First-principles data

Au$_{6}$Ag$_{5}$Pd (No. 12) was studied in DFT (r2SCAN), where its DOS at E$_{F}$ with SOC equals 0.26 per eV per atom.